DFT results

Crystal	Symmetry	Theory	Voigt–Reuss–Hill shear modulus [GPa]	Hill-averaged Young's modulus [GPa]	Voigt-Reuss-Hill Poisson ratio ν<sub>VRH</sub>	Longitudinal wave speed c<sub>L</sub> in a polycrystal [km s⁻¹]	Polycrystalline transverse sound velocity [km s⁻¹]
InHOSe	#11	DFT-r2SCAN	14.53	39.01	0.343	3.446	1.686